Computed values

With DFT (r2SCAN), we obtain for Pb2 S1 Se1 Sn2 Te2 (No. 8) a mean atomic volume of 30.9 Å^3/atom.
Calculations on WPtNi (P4/nmm) with DFT-LDA (remark: doubtful: it includes the strain energy of another functional's geometry) yield a heat of formation of -0.08 eV/atom.
With HSEsol, we obtain for Co2 Cu1 Pt1 Ti2 W2 (No. 69) a mean atomic volume of 13.2 Å^3/atom.
When unstrained AlAs (zincblende, F-43m) is measured, the band gap is 2.15 eV (300 K, indirect). With AK13, we obtain for zinc-blende aluminum arsenide (uniaxial strain ε = -3% along [110]) a calculated energy band gap of 2.49 eV.
Calculations on stannite Cu2ZnSiS4 (I-42m) with DFT (PBEsol) yield a bulk modulus B of 92 GPa.
With hybrid DFT (HSE06), we obtain for As3 In6 N1 P2 (No. 156) ((0001) in-plane biaxial strain of +2%, no out-of-plane cell relaxation) a calculated energy band gap of 0.00 eV.
Calculations on MgZn3Se2Te2 (P3m1) with DFT (r2SCAN) yield a heat of formation of -0.77 eV/atom.
Calculations on As2 Cs1 K2 Rb3 (No. 156) (uniaxial strain ε = -2% along [0001]) with DFT (PBEsol) yield a mean atomic volume of 39.8 Å^3/atom.
Calculations on Ba2 Cd1 O6 W1 (No. 87) with DFT-LDA yield a bulk modulus B of 146 GPa.
With SevenNet-l3i5 (machine-learned potential), we obtain for Cu1 In1 Ni1 (No. 38) a heat of formation of -0.05 eV/atom.
With DFT (PBEsol), we obtain for C2 Hf1 Nb2 (No. 166) a mean atomic volume of 13.2 Å^3/atom.
Calculations on ZrGeO4 (I41/a) (+1.5% biaxial strain in the (001) plane, other dimensions held) with rigid-ion Morse (force field) yield a lowest zone-center optical phonon frequency (negative if imaginary) of 167.0 cm^-1.